| Crystal | Space group | Case | Method | Remark | Result |
|---|---|---|---|---|---|
| trigonal Hf2ZrS4Se2 | P3m1, trigonal | Br_{Se} (next to 3 Hf), 1 in 8 | r²SCAN+D3(BJ) | - | cell parameter a 3.672 Å; unit-cell edge length c 18.00 Å; average distance from the dopant site to its 3 nearest neighbors 2.777 Å; change in average atomic volume -0.244 % |
| trigonal ordered Sn0.75Si0.25O2 | P3, trigonal | - | r2SCAN meta-GGA | - | mean atomic volume 21.6 Å³ per atom |
| hexagonal Zr3MnAl3Si2 (10-10) | P-62m, hexagonal | 11.4 Å film | r2SCAN meta-GGA | - | work function φ 3.66 eV |
| orthorhombic BaPd2AsBi | Fmmm, orthorhombic | - | r2SCAN meta-GGA | - | mean atomic volume 24.1 Å³ per atom |
| Sc3GeS2 | P-3m1 | Ta substituting for Sc (next to 6 S), 16.7% Ta | OFR2 | - | average DOS within approximately ±0.4 eV of the Fermi level 0.454 states/eV per atom |
| tetragonal Ir2CoNi | I-4m2, tetragonal | - | HSEsol | - | average DOS within approximately ±0.2 eV of the Fermi level 0.689 states/eV per atom; average Fermi velocity 4.682 10⁵ m/s |
| YTi2Ir2 | I4/mmm | (100) surface, 4.2 Å film | HSE06 hybrid DFT | - | average DOS within approximately ±0.2 eV of the Fermi level 0.821 states/eV per atom |
| cubic TaRhCoZn | F-43m, cubic | - | DFT (PBEsol) | - | total magnetic moment per atom 0.16 μ_B/atom |
| trigonal Ba3Fe2InO9 | P-3m1, trigonal | Al_{Fe}, 1 in 4 | r2SCAN meta-GGA | - | average DOS within approximately ±0.4 eV of the Fermi level 0.303 states/eV per atom; net spin magnetisation per cell 9.93 Bohr magnetons; max. atomic spin moment ms 2.818 Bohr magnetons |
| orthorhombic Ba2Ag4Bi3Sb | C222, orthorhombic | - | HSE06 hybrid DFT | - | average DOS within approximately ±0.4 eV of the Fermi level 0.282 states/eV per atom |
| beta-BaV2P4O14 | - | Cl_{O} (site 5 of 7), 1 in 28 | TM | - | calculated maximum gap around the Fermi energy 1.018 eV; calculated occupied-unoccupied gap 0.000 eV |
| trigonal Ni5AgIn9 | P31m, trigonal | In_{Ni}× (next to 8 In and 3 Ni), 30-atom cell, from the pure elements | DFT-LDA | doubtful: it includes the strain energy of another functional's geometry | defect formation enthalpy ΔHf 1.21 eV |
| cubic Cs2VF6 | Fm-3m, cubic | Fe_{V}, 1 in 4 | r2SCAN meta-GGA | doubtful: the run may have ended in a false, metastable or unconverged electronic or spin state | energy of substitution 2.91 eV |
| orthorhombic MgCd2Hg2Te5 | F222, orthorhombic | Se_{Te} (next to 4 Hg), 1 in 15 | r2SCAN meta-GGA | - | cell parameter a 6.526 Å; cell length b 6.527 Å; unit-cell edge length c 32.52 Å; average distance from the dopant site to its 4 nearest neighbors 2.710 Å; change in average atomic volume -1.183 % |
| hexagonal BaNi3Zn2 | P6/mmm, hexagonal | - | r2SCAN meta-GGA | - | average DOS within approximately ±0.4 eV of the Fermi level 0.483 states/eV per atom |
| tetragonal ScZr5Ru4 | P4/mmm, tetragonal | Hf_{Zr} (site 3 of 3), 1 in 20 | r2SCAN meta-GGA | - | energy of substitution -0.24 eV |
| monoclinic Pd2NiF8 (100) | C2/m, monoclinic | 8.9 Å film | r2SCAN meta-GGA | not the ground state | surface formation energy 0.95 J/m2 |
| AgCu2Al | P4mm | neutral Cu vacancy (8-fold site), 32-atom cell, from the pure elements | BEEF-vdW | doubtful: it includes the strain energy of another functional's geometry | defect formation enthalpy ΔHf 0.55 eV |
| InGaB2As3Sb | P1 | - | r2SCAN meta-GGA | - | mean atomic volume 20.3 Å³ per atom |
| tetragonal Co4Pt5Zn (110) | P4/mmm, tetragonal | 5.7 Å film | DFT (PBEsol) | - | surface formation energy 2.44 J/m2 |
| rhombohedral Ga6AlN3P4 | R3m, rhombohedral | V_{N}× (site 2 of 3), 56-atom cell, from the pure elements | PBEsol+D3(BJ) | doubtful: it includes the strain energy of another functional's geometry | defect formation enthalpy ΔHf 2.58 eV |
| monoclinic MnOF2 | P21/c, monoclinic | - | r2SCAN meta-GGA | - | total magnetic moment per atom 1.00 μ_B/atom |
| tetragonal BiTeS2O | P4/nmm, tetragonal | V_{Bi}×, 40-atom cell | HSE06 hybrid DFT | - | average DOS within approximately ±0.4 eV of the Fermi level 0.217 states/eV per atom |
| TiSnS3Se | P3m1 | neutral Ti vacancy (next to 3 S and 3 Se), 36-atom cell | r²SCAN+D3(BJ) | - | avg. 1NN radial relaxation around the defect (+ outward, − inward) -0.173 Å; largest displacement of a host atom 0.987 Å |